Simulation summary

orthorhombic perovskite SrRuO3 was studied in DFT-r2SCAN, where its elongation of the equilibrium shape equals 1.07, its flatness of the equilibrium shape equals 1.04, its share of the equilibrium shape on its main form of face equals 21 %, its mean surface energy of the equilibrium shape equals 1.344 J/m², its formation energy of a 5 nm particle equals -1.925 eV per atom and its sphericity of the equilibrium shape equals 0.96.
L10 FeNi (P4/mmm) was studied in DFT-r2SCAN, where its elongation of the equilibrium shape equals 1.03, its flatness of the equilibrium shape equals 1, its share of the equilibrium shape on its main form of face equals 40 %, its mean surface energy of the equilibrium shape equals 2.494 J/m², its formation energy of a 5 nm particle equals 0.112 eV per atom and its sphericity of the equilibrium shape equals 0.96.
Within r2SCAN+rVV10, hexagonal Y5In3 (P6_3/mcm) is found to have an elongation of the equilibrium shape of 1, a flatness of the equilibrium shape of 1.16, a share of the equilibrium shape on its main form of face of 25 %, a mean surface energy of the equilibrium shape of 1.214 J/m², a formation energy of a 5 nm particle of -0.267 eV per atom and a sphericity of the equilibrium shape of 0.97.
Within r2SCAN+rVV10, chalcopyrite AgInTe2 is found to have an elongation of the equilibrium shape of 1.18, a flatness of the equilibrium shape of 1, a share of the equilibrium shape on its main form of face of 41 %, a mean surface energy of the equilibrium shape of 0.41 J/m², a formation energy of a 5 nm particle of -0.215 eV per atom and a sphericity of the equilibrium shape of 0.927.
Dy2SnSe (I41/amd) was studied in DFT-r2SCAN, where its elongation of the equilibrium shape equals 1.01, its flatness of the equilibrium shape equals 1, its mean surface energy of the equilibrium shape equals 0.66 J/m², its formation energy of a 5 nm particle equals -1.308 eV per atom, its sphericity of the equilibrium shape equals 0.81 and its share of the equilibrium shape on {001} equals 33.1 %.
Within DFT-r2SCAN, trigonal SrPbLa8Si6O26 (P3) (face: (1 0 0)) is found to have an elongation of the equilibrium shape of 1 and a share of the equilibrium shape on {100} of 0.0 %.
Within DFT-r2SCAN, monoclinic Ti2Cr2C3 (C2/m) is found to have an elongation of the equilibrium shape of 1.12, a flatness of the equilibrium shape of 1.05, a share of the equilibrium shape on its main form of face of 66 %, a mean surface energy of the equilibrium shape of 2.002 J/m², a formation energy of a 5 nm particle of -0.346 eV per atom and a sphericity of the equilibrium shape of 0.83.
monoclinic Sc8As3Se4 (C2/m) was studied in DFT-r2SCAN, where its elongation of the equilibrium shape equals 1.04, its flatness of the equilibrium shape equals 1.03, its mean surface energy of the equilibrium shape equals 0.645 J/m², its formation energy of a 5 nm particle equals -1.483 eV per atom and its sphericity of the equilibrium shape equals 0.81.
Within DFT-r2SCAN, orthorhombic Ho3Cu4Ge4 (Immm) is found to have an elongation of the equilibrium shape of 1.05, a flatness of the equilibrium shape of 1.13, a share of the equilibrium shape on its main form of face of 36 %, a mean surface energy of the equilibrium shape of 1.40 J/m², a formation energy of a 5 nm particle of -0.508 eV per atom and a sphericity of the equilibrium shape of 0.95.
Zr3SiN (Cmcm) was studied in DFT-r2SCAN, where its elongation of the equilibrium shape equals 1.15, its flatness of the equilibrium shape equals 1, its share of the equilibrium shape on its main form of face equals 48 %, its mean surface energy of the equilibrium shape equals 1.96 J/m², its formation energy of a 5 nm particle equals -1.035 eV per atom and its sphericity of the equilibrium shape equals 0.92.
Within r2SCAN+rVV10, tetragonal Sr2Ca2Mg (I4/mmm) is found to have an elongation of the equilibrium shape of 1, a flatness of the equilibrium shape of 1.07, a share of the equilibrium shape on its main form of face of 31 %, a mean surface energy of the equilibrium shape of 0.537 J/m², a formation energy of a 5 nm particle of 0.175 eV per atom and a sphericity of the equilibrium shape of 0.94.
Within r2SCAN+rVV10, Sn3Ge (P-4m2) is found to have an elongation of the equilibrium shape of 1.01, a flatness of the equilibrium shape of 1, a share of the equilibrium shape on its main form of face of 22 %, a mean surface energy of the equilibrium shape of 0.82 J/m², a formation energy of a 5 nm particle of 0.237 eV per atom and a sphericity of the equilibrium shape of 0.98.
Within r2SCAN+rVV10, tetragonal MgHg2CdSe4 (I-42m) is found to have an elongation of the equilibrium shape of 1, a flatness of the equilibrium shape of 1.523, a share of the equilibrium shape on its main form of face of 38 %, a mean surface energy of the equilibrium shape of 0.38 J/m², a formation energy of a 5 nm particle of -0.558 eV per atom and a sphericity of the equilibrium shape of 0.87.
Within DFT-r2SCAN, hexagonal Mg5Pd2 (P6_3/mmc) is found to have an elongation of the equilibrium shape of 1, a flatness of the equilibrium shape of 1.048, a share of the equilibrium shape on its main form of face of 22 %, a mean surface energy of the equilibrium shape of 1.00 J/m², a formation energy of a 5 nm particle of -0.328 eV per atom and a sphericity of the equilibrium shape of 0.97.
Within DFT-r2SCAN, rutile PbO2 is found to have an elongation of the equilibrium shape of 1.16, a flatness of the equilibrium shape of 1, a share of the equilibrium shape on its main form of face of 40 %, a mean surface energy of the equilibrium shape of 0.92 J/m², a formation energy of a 5 nm particle of -0.860 eV per atom and a sphericity of the equilibrium shape of 0.93.
monoclinic Sc3SiTe2 (C2/m) was studied in DFT-r2SCAN, where its elongation of the equilibrium shape equals 1.01, its flatness of the equilibrium shape equals 1, its share of the equilibrium shape on its main form of face equals 67 %, its mean surface energy of the equilibrium shape equals 0.569 J/m², its formation energy of a 5 nm particle equals -1.071 eV per atom and its sphericity of the equilibrium shape equals 0.81.
Y2Co2NiB6 (Cmmm) was studied in DFT-r2SCAN, where its elongation of the equilibrium shape equals 1.01, its flatness of the equilibrium shape equals 1.082, its share of the equilibrium shape on its main form of face equals 52 %, its mean surface energy of the equilibrium shape equals 2.22 J/m², its formation energy of a 5 nm particle equals -0.373 eV per atom and its sphericity of the equilibrium shape equals 0.93.
monoclinic Sc5Se5S2 (C2/m) was studied in DFT-r2SCAN, where its elongation of the equilibrium shape equals 1.06, its flatness of the equilibrium shape equals 1.18, its share of the equilibrium shape on its main form of face equals 49 %, its mean surface energy of the equilibrium shape equals 0.527 J/m², its formation energy of a 5 nm particle equals -1.873 eV per atom and its sphericity of the equilibrium shape equals 0.87.
Sc2Rh6B (Fm-3m) was studied in r2SCAN+rVV10, where its elongation of the equilibrium shape equals 1, its flatness of the equilibrium shape equals 1, its mean surface energy of the equilibrium shape equals 2.707 J/m², its formation energy of a 5 nm particle equals -0.512 eV per atom and its sphericity of the equilibrium shape equals 0.98.
defect chalcopyrite ZnGa2Se4 was studied in r2SCAN+rVV10, where its elongation of the equilibrium shape equals 1.05, its flatness of the equilibrium shape equals 1, its share of the equilibrium shape on its main form of face equals 45 %, its mean surface energy of the equilibrium shape equals 0.65 J/m², its formation energy of a 5 nm particle equals -0.638 eV per atom and its sphericity of the equilibrium shape equals 0.95.
Pt5Cu4 (I4/mmm) was studied in DFT-r2SCAN, where its elongation of the equilibrium shape equals 1.02, its flatness of the equilibrium shape equals 1, its mean surface energy of the equilibrium shape equals 1.706 J/m², its formation energy of a 5 nm particle equals 0.071 eV per atom and its sphericity of the equilibrium shape equals 0.93.
orthorhombic LaSbSe (Pnma) was studied in DFT-r2SCAN, where its elongation of the equilibrium shape equals 1, its flatness of the equilibrium shape equals 1.09, its share of the equilibrium shape on its main form of face equals 28 %, its mean surface energy of the equilibrium shape equals 0.603 J/m², its formation energy of a 5 nm particle equals -1.617 eV per atom and its sphericity of the equilibrium shape equals 0.93.
Within DFT-r2SCAN, monoclinic Ni3PtSi4 (P2_1/m) is found to have an elongation of the equilibrium shape of 1.08, a flatness of the equilibrium shape of 1.11, a share of the equilibrium shape on its main form of face of 17.6 %, a mean surface energy of the equilibrium shape of 1.66 J/m², a formation energy of a 5 nm particle of -0.358 eV per atom and a sphericity of the equilibrium shape of 0.94.
Within DFT-r2SCAN, rhombohedral Ti2NbMo2 (R-3m) is found to have an elongation of the equilibrium shape of 1.01, a flatness of the equilibrium shape of 1, a mean surface energy of the equilibrium shape of 2.466 J/m², a formation energy of a 5 nm particle of 0.207 eV per atom and a sphericity of the equilibrium shape of 0.97.
GdPdIn (P-62m) was studied in DFT-r2SCAN, where its elongation of the equilibrium shape equals 1, its flatness of the equilibrium shape equals 1.06, its mean surface energy of the equilibrium shape equals 1.15 J/m², its formation energy of a 5 nm particle equals -0.660 eV per atom and its sphericity of the equilibrium shape equals 0.96.
Within DFT-r2SCAN, Co13Ir2 (P-1) is found to have an elongation of the equilibrium shape of 1.01, a flatness of the equilibrium shape of 1.01, a mean surface energy of the equilibrium shape of 2.41 J/m², a formation energy of a 5 nm particle of 0.243 eV per atom and a sphericity of the equilibrium shape of 0.93.
orthorhombic PbRu3O8 (Immm) was studied in DFT-r2SCAN (remark: with most of the surface rearranged), where its elongation of the equilibrium shape equals 1.29, its flatness of the equilibrium shape equals 1.354, its mean surface energy of the equilibrium shape equals 0.94 J/m² and its formation energy of a 5 nm particle equals -1.012 eV per atom.
Within r2SCAN+rVV10, orthorhombic Sc4SiS2 (Cmcm) is found to have an elongation of the equilibrium shape of 1.05, a flatness of the equilibrium shape of 1.059, a share of the equilibrium shape on its main form of face of 46 %, a mean surface energy of the equilibrium shape of 1.23 J/m², a formation energy of a 5 nm particle of -1.322 eV per atom and a sphericity of the equilibrium shape of 0.91.
hexagonal La10Pb3Sb3 (P-62m) was studied in r2SCAN+rVV10, where its elongation of the equilibrium shape equals 1, its flatness of the equilibrium shape equals 1.15, its share of the equilibrium shape on its main form of face equals 35 %, its mean surface energy of the equilibrium shape equals 0.95 J/m², its formation energy of a 5 nm particle equals -0.711 eV per atom and its sphericity of the equilibrium shape equals 0.96.
tetragonal La4Bi2Te (I-42d) was studied in r2SCAN+rVV10, where its elongation of the equilibrium shape equals 1, its flatness of the equilibrium shape equals 1.03, its share of the equilibrium shape on its main form of face equals 16 %, its mean surface energy of the equilibrium shape equals 0.95 J/m², its formation energy of a 5 nm particle equals -1.026 eV per atom and its sphericity of the equilibrium shape equals 0.98.
tetragonal TlCe2O2 (I4/mmm) was studied in r2SCAN+rVV10, where its elongation of the equilibrium shape equals 1, its flatness of the equilibrium shape equals 1.2, its mean surface energy of the equilibrium shape equals 0.912 J/m² and its formation energy of a 5 nm particle equals -2.451 eV per atom.
Sc2SbTe (R-3m) was studied in r2SCAN+rVV10, where its elongation of the equilibrium shape equals 1, its flatness of the equilibrium shape equals 1.01, its share of the equilibrium shape on its main form of face equals 97 %, its mean surface energy of the equilibrium shape equals 0.652 J/m², its formation energy of a 5 nm particle equals -1.100 eV per atom and its sphericity of the equilibrium shape equals 0.81.